Computed values

Crystal & Symmetry & System & Theory & Remark & Result \\
\hline
BaCa2Si3O9 & P-1, no. 2 & N-for-O substitution, 2i position, fractional coordinates 0.14, 0.86, 0.35 & HSE06 & - & transition level above valence band (0/-1) 2.04 eV; transition level below conduction band (0/-1) 4.47 eV \\
calcium gallate & Pna2_1, no. 33 & H interstitial defect & HSE06 & - & transition level above valence band (+1/-1) 4.35 eV; transition level below conduction band (+1/-1) 0.52 eV \\
orpiment (arsenic trisulfide) & - & H interstitial defect & r2SCAN+rVV10 with HSE06 band edges & - & transition level above valence band (+1/-1) 1.69 eV; transition level below conduction band (+1/-1) 1.03 eV \\
ordered Sn0.5Ge0.5O2 & Cmmm, no. 65 & Ge on the Sn site & HSE06 & - & transition level above valence band (+1/0) 0.33 eV; transition level below conduction band (+1/0) 2.64 eV \\
Cu2MgSiS4 & Pmn2_1, no. 31 & Co-for-Mg substitution & r2SCAN with HSE06 band edges & - & transition level above valence band (0/-1) 1.91 eV; transition level below conduction band (0/-1) 1.15 eV \\
AlSnSbO6 & P-31c, no. 163 & Al on the Sn site & HSE06 & further charges may be stable & transition level above valence band (0/-1) 0.99 eV; transition level below conduction band (0/-1) 2.58 eV \\
WMoSe2S2 & P-6m2 & F on Se's site & r2SCAN+rVV10 with HSE06 band edges & - & transition level above valence band (+1/0) 0.88 eV; transition level below conduction band (+1/0) 0.37 eV \\
K3Au3Sb2 & R-3m, no. 166 & Ba-for-Au substitution & DD-RSH-CAM & further charges may be stable & transition level above valence band (+1/0) 1.56 eV; transition level below conduction band (+1/0) 0.01 eV \\